| Crystal | Symmetry | Case | Functional | Near-Fermi-level density of states (DOS, window half-width ≈ 0.2 eV) [states/eV per atom] | Fermi velocity averaged over the Fermi surface [10⁵ m/s] |
|---|---|---|---|---|---|
| cubic Mo2Ni intermetallic | Fm-3m | at 3 GPa | DFT-LDA | 1.224 | 3.666 |